1. triclinic CuSeO₃ in P-1, No. 2: r2SCAN+U average QTAIM atomic volume of Cu 10.1 Å³, average QTAIM atomic volume of Se 16.2 Å³, average QTAIM atomic volume of O 13.6 Å³
2. triclinic ReH₆Cl₁₂ in P-1, No. 2: r2SCAN+rVV10 average QTAIM atomic volume of Re 11.7 Å³, average QTAIM atomic volume of H 3.7 Å³, average QTAIM atomic volume of Cl 30.0 Å³
3. C11H5F4NO in P-1: r2SCAN+rVV10 average QTAIM atomic volume of C 8.9 Å³, average QTAIM atomic volume of H 4.5 Å³, average QTAIM atomic volume of O 16.8 Å³, average QTAIM atomic volume of N 15.7 Å³, average QTAIM atomic volume of F 15.6 Å³
4. trigonal Ba₂CaSe₃ in P-3m1, No. 164: r2SCAN+rVV10 average QTAIM atomic volume of Ba 27.7 Å³, average QTAIM atomic volume of Ca 14.8 Å³, average QTAIM atomic volume of Se 41.5 Å³
5. tetragonal HgCdS₂ in I-42d, No. 122: r2SCAN+rVV10 average QTAIM atomic volume of Hg 25.1 Å³, average QTAIM atomic volume of Cd 20.5 Å³, average QTAIM atomic volume of S 27.8 Å³
6. Dy7C2OI12 in P-1: r2SCAN+rVV10 average QTAIM atomic volume of Dy 16.9 Å³, average QTAIM atomic volume of C 14.9 Å³, average QTAIM atomic volume of O 12.3 Å³, average QTAIM atomic volume of I 47.8 Å³
7. monoclinic BiPaSe₄ in P2/m, No. 10: r2SCAN+rVV10 average QTAIM atomic volume of Bi 24.0 Å³, average QTAIM atomic volume of Pa 20.2 Å³, average QTAIM atomic volume of Se 34.8 Å³
8. orthorhombic CrIr₂ in Pnma, No. 62: r2SCAN average QTAIM atomic volume of Cr 9.1 Å³, average QTAIM atomic volume of Ir 15.8 Å³
9. triclinic Ga₉As₈N in P1, No. 1: r2SCAN average QTAIM atomic volume of Ga 15.7 Å³, average QTAIM atomic volume of As 27.9 Å³, average QTAIM atomic volume of N 16.1 Å³
10. Ti5Ru4Cu in P4/mmm: r2SCAN average QTAIM atomic volume of Ti 9.5 Å³, average QTAIM atomic volume of Ru 19.9 Å³, average QTAIM atomic volume of Cu 17.0 Å³
11. tetragonal In₁₁Se₁₆ in P-4m2, No. 115: r2SCAN+rVV10 average QTAIM atomic volume of In 18.5 Å³, average QTAIM atomic volume of Se 32.7 Å³
12. orthorhombic La₄Sb₂TeS in Imma, No. 74: r2SCAN+rVV10 average QTAIM atomic volume of La 24.2 Å³, average QTAIM atomic volume of Sb 43.2 Å³, average QTAIM atomic volume of Te 41.5 Å³, average QTAIM atomic volume of S 32.5 Å³
13. monoclinic Li₄MnHfO₆ in C2, No. 5: r2SCAN+U average QTAIM atomic volume of Li 3.0 Å³, average QTAIM atomic volume of Mn 6.6 Å³, average QTAIM atomic volume of Hf 9.7 Å³, average QTAIM atomic volume of O 13.7 Å³
14. AuSbO3 in C2/m: r2SCAN average QTAIM atomic volume of Au 25.2 Å³, average QTAIM atomic volume of Sb 9.2 Å³, average QTAIM atomic volume of O 14.3 Å³
15. C14H14Cl2Sn in C2/c: r2SCAN+rVV10 average QTAIM atomic volume of Sn 17.9 Å³, average QTAIM atomic volume of C 11.1 Å³, average QTAIM atomic volume of H 6.8 Å³, average QTAIM atomic volume of Cl 31.8 Å³
16. orthorhombic Bi₂MoO₆ in Pca2₁, No. 29: r2SCAN average QTAIM atomic volume of Bi 18.5 Å³, average QTAIM atomic volume of Mo 9.0 Å³, average QTAIM atomic volume of O 13.3 Å³